Q: What does r2SCAN+rVV10 give for Cr(110) on W-ended WC(0001) (tungsten carbide structure)?
A: The interfacial cleavage energy is 4.89 J m-2, the Wad (capped at 2γ_metal) is 4.89 J m-2, the wetting angle is 56 ° and the separation between the metal and substrate slabs is 2.32 Å.

Task: estimate the r2SCAN+rVV10 result for a Co(0001) coating on LaScO3(100) (orthorhombic perovskite type) (remark: this method failed a lab check: a work of adhesion's change between two substrates).
Answer: interfacial cleavage energy 1.47 J m-2, Wad (capped at 2γ_metal) 1.47 J m-2 and wetting angle 115 °

Q: What does r2SCAN+rVV10 give for a hexagonal InGaO3(11-20)/tetragonal AlGaAs2(100) [zincblende (110)] stack?
A: The work of separation (WoS) is 1.61 J m-2, the d_min (film–substrate) is 1.73 Å and the interfacial dipole shift is -1.39 eV.

Task: estimate the r2SCAN+rVV10 result for Fm-3m PrH2(110) on Fm-3m PbS(100) (remark: this method failed a lab check: work of separation).
Answer: work of separation (WoS) 1.25 J m-2

Q: What does r2SCAN+rVV10 give for a Cu(001) coating on Mg2SiO4(100) (olivine type) (remark: this method failed a lab check: a work of adhesion's change between two substrates)?
A: The interfacial cleavage energy is 0.95 J m-2, the Wad (capped at 2γ_metal) is 0.95 J m-2 and the wetting angle is 122 °.

Q: What does r2SCAN+rVV10 give for a η′-Cu6Sn5(100)/rhombohedral Ni3S2(01-12) stack?
A: The work of separation (WoS) is 1.79 J m-2, the d_min (film–substrate) is 2.31 Å and the contact potential difference is -0.57 eV.

Task: estimate the r2SCAN+rVV10 result for a monoclinic Pt6Si5(001)/cubic PdCu3(100) stack.
Answer: work of separation (WoS) 3.54 J m-2, d_min (film–substrate) 2.28 Å and contact potential difference 0.04 eV

Q: What does r2SCAN+rVV10 give for a hexagonal ZnS(10-10) [4H polytype]/tetragonal PbTiO3(100) stack?
A: The work of separation (WoS) is 0.88 J m-2, the d_min (film–substrate) is 1.99 Å and the interfacial dipole shift is 1.20 eV.

Q: What does r2SCAN+rVV10 give for a monoclinic Gd3BiO3(20-1)/rhombohedral KSmS2(0001) stack?
A: The work of separation (WoS) is 0.19 J m-2, the d_min (film–substrate) is 3.49 Å and the interfacial dipole shift is 1.26 eV.

Task: estimate the r2SCAN+rVV10 result for an orthorhombic LaScO3(100)/tetragonal InGaSb2(100) [zincblende (110)] stack.
Answer: work of separation (WoS) 0.47 J m-2, d_min (film–substrate) 2.23 Å and interfacial dipole shift -0.85 eV

Task: estimate the r2SCAN+rVV10 result for I4/mmm NbGa3(001) on I4/mmm Ba2ZrO4(001) (remark: this method failed a lab check: work of separation).
Answer: work of separation (WoS) 0.91 J m-2

Task: estimate the r2SCAN+rVV10 result for Os(0001) on ZrSi(210) (FeB structure).
Answer: interfacial cleavage energy 4.01 J m-2, Wad (capped at 2γ_metal) 4.01 J m-2, wetting angle 84 ° and separation between the metal and substrate slabs 1.91 Å

Q: What does r2SCAN+rVV10 give for a tetragonal CdSnP2(110)/tetragonal AgInS2(110) stack?
A: The interfacial separation energy per unit area is 1.40 J m-2, the closest approach of atoms across the junction is 2.44 Å and the potential step due to the interface dipole is -0.29 eV.

Task: estimate the r2SCAN+rVV10 result for a cubic TaN(100)/orthorhombic PtGeSe(010) stack (remark: this method failed a lab check: work of separation).
Answer: work of separation (WoS) 1.96 J m-2

Task: estimate the r2SCAN+rVV10 result for a CsCl-type NdCd(100)/monoclinic CuAl(001) stack.
Answer: work of separation (WoS) 2.97 J m-2, d_min (film–substrate) 2.75 Å and contact potential difference -1.55 eV

Task: estimate the r2SCAN+rVV10 result for a tetragonal InGaSb2(112) [zincblende (110)]/cubic Y2O3(110) stack.
Answer: work of separation (WoS) 0.53 J m-2, d_min (film–substrate) 1.87 Å and interfacial dipole shift 1.41 eV

Task: estimate the r2SCAN+rVV10 result for P6422 TaSi2(10-10) on P-31m Li2ZrF6(10-11) (remark: this method failed a lab check: work of separation).
Answer: work of separation (WoS) 0.75 J m-2

Task: estimate the r2SCAN+rVV10 result for a tetragonal CoPt(100)/orthorhombic Sc2S3(001) stack (remark: this method failed a lab check: work of separation).
Answer: work of separation (WoS) 1.64 J m-2

Task: estimate the r2SCAN+rVV10 result for P21/m ZrS3(001) on Pnma MoO3(100).
Answer: work of separation (WoS) 0.23 J m-2, d_min (film–substrate) 3.16 Å and interfacial dipole shift -0.36 eV

Task: estimate the r2SCAN+rVV10 result for a hexagonal Sc2O2S(0001)/antifluorite K2S(111) stack.
Answer: work of separation (WoS) 0.32 J m-2, d_min (film–substrate) 2.47 Å and interfacial dipole shift 1.77 eV

Q: What does r2SCAN+rVV10 give for a Nb(110) coating on YOF(0001) (rhombohedral oxyfluoride type) (remark: this method failed a lab check: a work of adhesion's change between two substrates)?
A: The interfacial cleavage energy is 0.64 J m-2, the Wad (capped at 2γ_metal) is 0.64 J m-2 and the wetting angle is 138 °.

Task: estimate the r2SCAN+rVV10 result for a rhombohedral HgIn(01-12)/orthorhombic ZrSi(001) stack.
Answer: work of separation (WoS) 1.82 J m-2, d_min (film–substrate) 2.75 Å and contact potential difference 0.47 eV

Q: What does r2SCAN+rVV10 give for a Hf(0001) coating on Sb2O3(100) (valentinite type) (remark: this method failed its lab check)?
A: The interfacial cleavage energy is 1.84 J m-2, the Wad (capped at 2γ_metal) is 1.84 J m-2 and the wetting angle is 99 °.

Task: estimate the r2SCAN+rVV10 result for a hexagonal NbAu2(10-10)/CsCl-type YbPd(111) stack.
Answer: work of separation (WoS) 3.54 J m-2, d_min (film–substrate) 2.70 Å and contact potential difference 1.37 eV